Calculated properties

HSE06 on r²SCAN geometries predicts that an O atom (bonded to 1 In and 3 Zn; 3.43 Å from the defect) at an O vacancy (charge 0; the missing O was bonded to 3 In and 1 Zn; nearest metals Zn at 1.6 Å, In at 1.6 Å, In at 2.3 Å, In at 2.5 Å and Ga at 3.6 Å) in a-InGaZnO4 (remark: such values missed their lab check; a learned potential made the glass) has a ¹⁷O QCC (C_Q) of 3.54 MHz.